* Ti (P63/mmc, hexagonal), vacancy-assisted cadmium migration, substitutional on the Ti site, paired with V_Ti: RPBE on r2SCAN geometries (remark: the same calculation in r2SCAN missed its lab check on differences between solutes; a structure wasn't relaxed in its final electronic state) activation energy of diffusion with equilibrium vacancies 2.60 eV, Q at fixed vacancy concentration 0.51 eV
* HfC (Fm-3m, cubic), vacancy-assisted molybdenum migration, Hf-substitutional, in a pair with V_Hf, rich limits at Δμi = 0 or zero vacancy formation energy, whichever is reached first, without other compounds: RPBE on r2SCAN geometries (remark: the same calculation in r2SCAN missed its lab check; a lower path may be missing; diffusion in real samples may be far faster) activation energy for diffusion including vacancy formation in the hafnium-rich limit 12.01 eV, activation energy for diffusion including vacancy formation in the carbon-rich limit 10.89 eV
* W (Pm-3n, cubic), vacancy-assisted beryllium migration, substitutional on the W site, paired with V_W: r²SCAN (remark: this method missed its lab check on differences between solutes) activation energy of diffusion with equilibrium vacancies 6.34 eV, Q at fixed vacancy concentration 2.58 eV
* IrSi (Pnma), Be migration by the vacancy mechanism, on Si's site, paired with a vacancy of Si, axes b < a < c, rich limits set by the pure elements or spontaneous vacancies, ignoring other compounds: optB86b-vdW on r2SCAN geometries (remark: the same calculation in r2SCAN missed its lab check; diffusion in real samples may be far faster) activation energy for diffusion including vacancy formation in the iridium-rich limit 2.86 eV, activation energy for diffusion including vacancy formation in the silicon-rich limit 4.16 eV